Computed values

- TiMoGe4 (C2/m, no. 12): DFT (r2SCAN) intensity reflection coefficient at 450 nm 55 %, intensity reflection coefficient at 550 nm 52 %, intensity reflection coefficient at 633 nm 53 %, intensity reflection coefficient at 650 nm 54 %
- CaTi4Ir5 (P4/mmm): DFT (r2SCAN) intensity reflection coefficient at 450 nm 52 %, intensity reflection coefficient at 550 nm 51 %, intensity reflection coefficient at 633 nm 52 %, intensity reflection coefficient at 650 nm 51 %
- Ca2Ir2Zn3Al (Cm, no. 8): DFT (r2SCAN) intensity reflection coefficient at 450 nm 58 %, intensity reflection coefficient at 550 nm 60 %, intensity reflection coefficient at 633 nm 58 %, intensity reflection coefficient at 650 nm 58 %
- PuPt2 (Fd-3m, no. 227): DFT (r2SCAN) intensity reflection coefficient at 450 nm 57 %, intensity reflection coefficient at 550 nm 56 %, intensity reflection coefficient at 633 nm 56 %, intensity reflection coefficient at 650 nm 57 %
- LaC (C2/m, no. 12): r2SCAN+rVV10 intensity reflection coefficient at 450 nm 28 %, intensity reflection coefficient at 550 nm 43 %, intensity reflection coefficient at 633 nm 52 %, intensity reflection coefficient at 650 nm 52 %
- Ag4Al3 (C2/m, no. 12): DFT (r2SCAN) intensity reflection coefficient at 450 nm 71 %, intensity reflection coefficient at 550 nm 72 %, intensity reflection coefficient at 633 nm 75 %, intensity reflection coefficient at 650 nm 76 %
- VMnRuSi (F-43m, no. 216): DFT (r2SCAN) intensity reflection coefficient at 450 nm 64 %, intensity reflection coefficient at 550 nm 62 %, intensity reflection coefficient at 633 nm 63 %, intensity reflection coefficient at 650 nm 63 %
- VHSe (P2_1/m, no. 11): r2SCAN+rVV10 intensity reflection coefficient at 450 nm 42 %, intensity reflection coefficient at 550 nm 40 %, intensity reflection coefficient at 633 nm 34 %, intensity reflection coefficient at 650 nm 33 %
- TiWGe (Pnma, no. 62): DFT (r2SCAN) intensity reflection coefficient at 450 nm 49 %, intensity reflection coefficient at 550 nm 53 %, intensity reflection coefficient at 633 nm 54 %, intensity reflection coefficient at 650 nm 53 %
- TiVCAs (P6_3mc, no. 186): DFT (r2SCAN) intensity reflection coefficient at 450 nm 43 %, intensity reflection coefficient at 550 nm 49 %, intensity reflection coefficient at 633 nm 55 %, intensity reflection coefficient at 650 nm 55 %
- TlBa2CuO5 (P4/mmm, no. 123): DFT (r2SCAN) intensity reflection coefficient at 450 nm 15 %, intensity reflection coefficient at 550 nm 12 %, intensity reflection coefficient at 633 nm 17 %, intensity reflection coefficient at 650 nm 17 %
- PdAg2Zn6 (P-62m, no. 189): DFT (r2SCAN) intensity reflection coefficient at 450 nm 61 %, intensity reflection coefficient at 550 nm 63 %, intensity reflection coefficient at 633 nm 75 %, intensity reflection coefficient at 650 nm 77 %
- Sc4MgRu3 (P4/mmm, no. 123): DFT (r2SCAN) intensity reflection coefficient at 450 nm 41 %, intensity reflection coefficient at 550 nm 49 %, intensity reflection coefficient at 633 nm 54 %, intensity reflection coefficient at 650 nm 55 %
- TiTa3Mo4 (P4/mmm, no. 123): DFT (r2SCAN) intensity reflection coefficient at 450 nm 50 %, intensity reflection coefficient at 550 nm 50 %, intensity reflection coefficient at 633 nm 53 %, intensity reflection coefficient at 650 nm 54 %
- Hf5Ru4Ir (P4/mmm, no. 123): DFT (r2SCAN) intensity reflection coefficient at 450 nm 44 %, intensity reflection coefficient at 550 nm 46 %, intensity reflection coefficient at 633 nm 51 %, intensity reflection coefficient at 650 nm 52 %
- Ba2Zn3Ga (Cm): DFT (r2SCAN) intensity reflection coefficient at 450 nm 50 %, intensity reflection coefficient at 550 nm 51 %, intensity reflection coefficient at 633 nm 54 %, intensity reflection coefficient at 650 nm 54 %
- YNiCu4 (P-6m2, no. 187): DFT (r2SCAN) intensity reflection coefficient at 450 nm 59 %, intensity reflection coefficient at 550 nm 61 %, intensity reflection coefficient at 633 nm 60 %, intensity reflection coefficient at 650 nm 61 %
- NbFe2 (Fd-3m, no. 227): DFT (r2SCAN) intensity reflection coefficient at 450 nm 57 %, intensity reflection coefficient at 550 nm 58 %, intensity reflection coefficient at 633 nm 61 %, intensity reflection coefficient at 650 nm 61 %
- Sc2MgPd4Ga (P4/mmm): DFT (r2SCAN) intensity reflection coefficient at 450 nm 34 %, intensity reflection coefficient at 550 nm 41 %, intensity reflection coefficient at 633 nm 47 %, intensity reflection coefficient at 650 nm 51 %
- Ca2ZnSn (Fm-3m, no. 225): DFT (r2SCAN) intensity reflection coefficient at 450 nm 54 %, intensity reflection coefficient at 550 nm 55 %, intensity reflection coefficient at 633 nm 55 %, intensity reflection coefficient at 650 nm 55 %
- HoAsSe (Pnma, no. 62): DFT (r2SCAN) intensity reflection coefficient at 450 nm 33 %, intensity reflection coefficient at 550 nm 45 %, intensity reflection coefficient at 633 nm 49 %, intensity reflection coefficient at 650 nm 49 %
- Y6Sb3As2Te (C2/m, no. 12): r2SCAN+rVV10 intensity reflection coefficient at 450 nm 35 %, intensity reflection coefficient at 550 nm 37 %, intensity reflection coefficient at 633 nm 37 %, intensity reflection coefficient at 650 nm 37 %
- ordered Ba0.5Sr0.5B6 (Fm-3m, no. 225): DFT (r2SCAN) intensity reflection coefficient at 450 nm 31 %, intensity reflection coefficient at 550 nm 32 %, intensity reflection coefficient at 633 nm 31 %, intensity reflection coefficient at 650 nm 30 %
- LaNiPdGe2 (P4/nmm, no. 129): DFT (r2SCAN) intensity reflection coefficient at 450 nm 38 %, intensity reflection coefficient at 550 nm 49 %, intensity reflection coefficient at 633 nm 47 %, intensity reflection coefficient at 650 nm 48 %
- Sr3Ga2GeSi (Imm2, no. 44): DFT (r2SCAN) intensity reflection coefficient at 450 nm 46 %, intensity reflection coefficient at 550 nm 43 %, intensity reflection coefficient at 633 nm 41 %, intensity reflection coefficient at 650 nm 40 %
- Ta6VAl (Pm-3, no. 200): DFT (r2SCAN) intensity reflection coefficient at 450 nm 58 %, intensity reflection coefficient at 550 nm 59 %, intensity reflection coefficient at 633 nm 62 %, intensity reflection coefficient at 650 nm 62 %
- ThPt2 (I4/mmm, no. 139): DFT (r2SCAN) intensity reflection coefficient at 450 nm 48 %, intensity reflection coefficient at 550 nm 53 %, intensity reflection coefficient at 633 nm 53 %, intensity reflection coefficient at 650 nm 53 %
- YZr2Ir3 (P4/mmm, no. 123): DFT (r2SCAN) intensity reflection coefficient at 450 nm 40 %, intensity reflection coefficient at 550 nm 47 %, intensity reflection coefficient at 633 nm 52 %, intensity reflection coefficient at 650 nm 52 %
- Hf2Ni2Be15 (R-3m, no. 166): DFT (r2SCAN) intensity reflection coefficient at 450 nm 48 %, intensity reflection coefficient at 550 nm 56 %, intensity reflection coefficient at 633 nm 61 %, intensity reflection coefficient at 650 nm 61 %
- Zr4CTe5 (C2/m, no. 12): r2SCAN+rVV10 intensity reflection coefficient at 450 nm 36 %, intensity reflection coefficient at 550 nm 38 %, intensity reflection coefficient at 633 nm 37 %, intensity reflection coefficient at 650 nm 38 %
- Li4RhH4 (I4/m, no. 87): DFT (r2SCAN) intensity reflection coefficient at 450 nm 19 %, intensity reflection coefficient at 550 nm 26 %, intensity reflection coefficient at 633 nm 28 %, intensity reflection coefficient at 650 nm 28 %
- CaMg2 (Fd-3m, no. 227): DFT (r2SCAN) intensity reflection coefficient at 450 nm 55 %, intensity reflection coefficient at 550 nm 82 %, intensity reflection coefficient at 633 nm 87 %, intensity reflection coefficient at 650 nm 87 %